When a Mn interstitial in alpha-gallium oxide (in the growth that favours it most, with chemical potentials relative to the elements of -0.98 eV for Mn) is calculated with r2SCAN with HSE06 band edges (remark: a lower state may be missing; an unsure finite-size correction; not checked against measurements), the formation energy at the VBM for charge state +5 is -7.53 eV, the formation energy at the VBM for charge state +4 is -8.20 eV, the formation energy at the VBM for charge state +3 is -6.21 eV and the defect formation energy at mid-gap is 0.75 eV. We ran rev-vdW-DF2 with HSE06 band edges on a Cu interstitial in tetragonal ordered Ga₀.₅Al₀.₅Sb in P-4m2, No. 115 (an ordered alloy, with the pure elements as reservoirs) (remark: a lower state may be missing; not checked against measurements) and found that its defect formation energy at mid-gap is 1.29 eV and its preferred defect charge q with the electron chemical potential at mid-gap is 1 e. We ran HISS on Mg on Si's site next to interstitial H in 4H-SiC in P63mc (on the quasi-cubic site of Si, net spin 1 μB at charge 0 and 0 μB at charge -1) (remark: such values missed their lab check) and found that its 0 K emission peak width (FWHM) for capture of a CBM electron by the 0 charge state is 0.45 eV. We ran ωB97X-D3(BJ) on the transition state for the gas-phase ligand-exchange reaction SiHCl₂CH₃ + Al(CH₃)₃ → SiHCl(CH₃)₂ + Al(CH₃)₂Cl (singlet path) and found that its d(Al–Cl) of the forming bond is 2.26 Å and its Mayer bond order between the bond-forming Al and Cl atoms is 0.64. When the recoil ejection of Cl from the surface of H-terminated Si(110) (one H per surface Si) after addition of 3.2 HCl per nm² (kick along the outward normal to the Cl atom, which has 1 Cl-Si bond to the surface and is outermost, 1.25 nm² cell at 0 K, one trajectory after a recoil of 5.304 eV, the departing fragment being the kicked atoms with any ligands that hung on them, less any that have broken away) is calculated with r2SCAN molecular dynamics, the maximum backward pull on the departing fragment is 2.82 eV/Å and the rise of the departing fragment at the greatest force is 3.07 Å. We ran r2SCAN+rVV10 on GaMe3 adsorbed on GaAs(110), with one OH on each top Ga and one H on each top As (coverage 0.74 per nm², reacted: split into GaC2H7O (with OH from the surface, unbound) and CH3 (on Ga), 1 Ga-C bond opened) (remark: not checked against measurements; the surface is metastable, as it has a lower form; other products may be lower) and found that its reaction energy for chemisorption from the gas, with reaction at the surface (negative = exothermic) is -1.59 eV. When a Lu-on-Hf substitution next to a vacant O site in baddeleyite-type hafnium oxide (on the O site with 3 Hf neighbours at a mean 2.08 Å, net spin 0 μB at charge -1 and 1 μB at charge -2) is calculated with DD-r2SCAN (remark: the pair isn't bound at some charges; from an extrapolated curve; such values missed their lab check), the structural relaxation energy of the q = -2 state from the atomic positions of the q = -1 state is 0.78 eV and the Huang–Rhys factor S for relaxation in charge state -2 from the geometry of charge state -1 is 19. We ran HISS on regular Si–O bond near the interface between amorphous SiO₂ and amorphous Y₂O₃ on top of it (0.7 Å into the amorphous SiO2 from interface 1, total charge 0, reaction: Si-O + H2 → Si-H + H-O) (remark: one path at one site in one model; may include a change elsewhere in the stack; not checked against measurements) and found that its formation energy of the initial state from the neutral site and gas-phase H₂ is 0.41 eV, its TS energy referenced to the separated reactants, neutral site and gas-phase H₂ is 1.88 eV and its EFS − E(site⁰) − E(H₂, gas) is 0.25 eV.